Computed values

HSE06 run on WNi4Cu [F-43m] finished: calculated bandgap energy = 0.00 eV
HSE06 run on Ag2ZnPbS2Te2 [Fmm2] finished: enthalpy of formation = -0.28 eV atom⁻¹
HSE06 run on Ag2InAlSe4 [I-4] finished: lattice parameter a = 6.090 angstrom, unit-cell edge length c = 11.43 angstrom, mass density = 5.274 g/cm3, average nearest-neighbor distance = 2.496 angstrom
SOGGA run on Sc2SnSe4 [C2/m] finished: V/N = 25.4 Å3/atom
PBEsol run on TaHfW3 [I4mm] finished: density of states within about 0.2 eV of the Fermi energy = 0.837 states/eV per atom, G_VRH = 87.73 GPa, Hill Young's modulus E_H = 233.7 GPa, elastic stiffness c11 = 373.2 GPa, elastic stiffness c12 = 171.0 GPa, elastic stiffness c13 = 164.8 GPa
r2SCAN run on AgLaYAl [F-43m], on the lattice of MgLaYAl finished: average nearest-neighbor distance = 3.277 angstrom, mean Ag-site bond distance (CN = 8) = 3.277 angstrom
PBEsol run on IrCu2Al [F-43m] finished: enthalpy of formation = -0.29 eV atom⁻¹
PBEsol run on TiGe3O8 [C222] finished: B_0 = 184 GPa